At the HSE06 + transition-state theory with a kT/h prefactor level, regular Si–O bond, near-interface, SiO2 on Si0.75Ge0.25(001), strained to Si (0.8 Å into the amorphous SiO2 from interface 1, total charge 0, reaction: Si-O + NH3 → Si-NH2 + H-O) (remark: one path at one site in one model; the bonds that change differ from those named; may include a change elsewhere in the stack; not checked against measurements) shows a base-10 logarithm of the zero-point-corrected forward rate in s⁻¹ at 125 °C of -16.6, a base-10 logarithm of the zero-point-corrected forward rate in s⁻¹ at 400 °C of -4.3, a log10(k_reverse [s⁻¹]) at 125 °C, incl. ZPE of 9.0 and a log10(k_reverse [s⁻¹]) at 400 °C, incl. ZPE of 10.8.